Calculated properties

Calculations on Ga2FeY8 (C2/m) with DFT-LDA (remark: doubtful: it includes the strain energy of another functional's geometry) yield a ΔE_f of -0.20 eV atom⁻¹.
Calculations on ZnBa2O3 (C2/c) with r²SCAN+D3(BJ)-ATM yield a ΔE_f of -2.50 eV atom⁻¹.
Calculations on MgPbAsO4F (C2/c) with SCAN+rVV10 (remark: doubtful: it includes the strain energy of another functional's geometry) yield a ΔE_f of -2.18 eV atom⁻¹.
Calculations on BiScO3 (P21/c) with MACE-MPA-0 (machine-learned potential) yield a ΔE_f of -2.49 eV atom⁻¹.
With MACE-MPA-0 (machine-learned potential), we obtain for Al5PAsSb3 (R3m) a ΔE_f of -0.26 eV atom⁻¹.
With MACE-MPA-0 (machine-learned potential), we obtain for Cd4MgO5 (I4/mmm) a ΔE_f of -1.44 eV atom⁻¹.
With PBEsol+D3, we obtain for a sheet of InGaSe2 (P3m1) (1 layer) (remark: doubtful: it includes the strain energy of another functional's geometry) a ΔE_f of -0.44 eV atom⁻¹.
Calculations on GaGe2Sb (I-42d) with DFT-LDA yield a ΔE_f of 0.03 eV atom⁻¹.
Calculations on RhRuSr2Si2 (P-4m2) with GGA-PBEsol yield a ΔE_f of -0.71 eV atom⁻¹.
Calculations on SrKBr3 (Cmcm) with WC (remark: doubtful: it includes the strain energy of another functional's geometry) yield a ΔE_f of -2.10 eV atom⁻¹.
Calculations on Fe6V7 (R-3m) with PET-OMat-S (machine-learned potential) yield a ΔE_f of -0.12 eV atom⁻¹.
With PET-OMat-S (machine-learned potential), we obtain for BiCoNb3 (P21/m) a ΔE_f of 0.08 eV atom⁻¹.
Calculations on Cd3Mg3Se5Te (Cm) with GGA-PBEsol yield a ΔE_f of -0.82 eV atom⁻¹.
Calculations on TaSrBa2O6 (C2/m) with HSE06 hybrid DFT (remark: doubtful: it includes the strain energy of another functional's geometry) yield a ΔE_f of -2.72 eV atom⁻¹.
With r²SCAN+D3(BJ), we obtain for AuBa2O4 (I4/mmm) (remark: doubtful: it includes the strain energy of another functional's geometry) a ΔE_f of -1.91 eV atom⁻¹.
With SevenNet-l3i5 (machine-learned potential), we obtain for a 2D slab of Sn2ZrSe6 (P-31m) (1-layer-thick film) (remark: doubtful: it includes the strain energy of another functional's geometry) a ΔE_f of -0.67 eV atom⁻¹.
Calculations on KC2N5H4O6 (P1) with SevenNet-l3i5+D3(BJ) (machine-learned potential) (remark: doubtful: it relaxed to a cell whose proportions differ from the given one's by over 8%) yield a ΔE_f of -0.56 eV atom⁻¹.
With SevenNet-0 (machine-learned potential), we obtain for Sr5O4 (I4/m) a ΔE_f of -2.34 eV atom⁻¹.
Calculations on SnCuPd4 (C2/m) with GGA-PBEsol yield a ΔE_f of -0.34 eV atom⁻¹.
With r2SCAN meta-GGA, we obtain for Sn2InTe3 (P-3m1) a ΔE_f of -0.29 eV atom⁻¹.
Calculations on Sn2PdMg2 (I41/amd) with PET-OMAD-S (machine-learned potential) yield a ΔE_f of -0.43 eV atom⁻¹.
Calculations on InCaSrN (Cmcm) with PET-MAD-S 1.6 (machine-learned potential) yield a ΔE_f of -0.78 eV atom⁻¹.
With r2SCAN meta-GGA, we obtain for YRhZn4 (F-43m) a ΔE_f of -0.53 eV atom⁻¹.
Calculations on CoSbP (P21/c) with SCAN (remark: doubtful: it includes the strain energy of another functional's geometry) yield a ΔE_f of -0.34 eV atom⁻¹.
With rVV10, we obtain for Mo2W2S3Te5 (P3m1) a ΔE_f of -0.32 eV atom⁻¹.
With MS1, we obtain for InPd6Sb (P-6m2) a ΔE_f of -0.45 eV atom⁻¹.
With GGA-PBEsol, we obtain for Sn6Au3Ni2Co (C2/m) a ΔE_f of -0.25 eV atom⁻¹.
Calculations on a 2D slab of AgSCO3F3 (R-3) (1-layer-thick film) with HSE06+D3(BJ) (remark: doubtful: it includes the strain energy of another functional's geometry) yield a ΔE_f of -1.31 eV atom⁻¹.
With PBEsol+D3(BJ), we obtain for Au2AgK3As2 (C2/m) (remark: doubtful: it includes the strain energy of another functional's geometry) a ΔE_f of -0.35 eV atom⁻¹.
Calculations on FeOs3In12 (Amm2) with r2SCAN meta-GGA yield a ΔE_f of -0.02 eV atom⁻¹.
With rev-vdW-DF2, we obtain for NiPdF10 (P-1) a ΔE_f of -1.07 eV atom⁻¹.
Calculations on AuTaS3 (Cmcm) with GGA-PBEsol yield a ΔE_f of -0.69 eV atom⁻¹.